Calculations on Y$_3$RuTl$_3$Ge$_2$ (space group P$\bar{6}$2m) with DFT (r2SCAN) yield a calculated bandgap of 0.00 eV.
Calculations on CaNiSn (space group P4/nmm) (under uniaxial strain of -2% in the [001] direction) with TPSS yield an electronic density of states near the Fermi level (within about 0.2 eV) of 0.713 states/eV per atom.
Calculations on Ca$_2$CuInO$_3$S (space group P4/nmm) with DFT (PBEsol) yield a volume per atom of 14.9 A^3/atom.
With DFT (PBEsol), we obtain for RbSrRhF$_6$ (space group F$\bar{4}$3m) a min. optical phonon freq. at Γ (imag. as negative) of -108.0 cm⁻¹, a mean electronic dielectric constant ε$_∞$ of 2.651, a directionally averaged long-wavelength refractive index of 1.628 and a birefringence (n$_e$ − n$_o$) of 0.000.
With DFT (r2SCAN), we obtain for hafnium silicon selenide (space group P4/nmm) ((100)-plane biaxial strain: +2%, cell clamped out of plane) a min. optical phonon freq. at Γ (imag. as negative) of 86.60 cm⁻¹.
With DFT (PBEsol), we obtain for Na2Te4TiZn (space group I-4, No. 82) an effective mass of electrons of 0.64 m_0.
With hybrid DFT (HSE06), we obtain for NaAuS$_2$ (space group Cmcm) a D$_{calc}$ of 4.519 g cm⁻³, an avg. NN distance r$_{NN}$ of 2.502 Å, a lattice parameter a of 4.636 Å, a b-axis length of 13.12 Å, a lattice parameter c of 6.866 Å and a ⟨d⟩ from the Na site to its 8 NNs of 3.110 Å.
With DFT (PBEsol), we obtain for Nb$_4$Au (space group Fmmm) (under uniaxial strain of -1.2% in the [001] direction) an electronic density of states near the Fermi level (within about 0.2 eV) of 0.901 states/eV per atom, a strain energy of 1.410 meV/atom and a uniaxial tensile stress (negative in compression) of -1.888 GPa.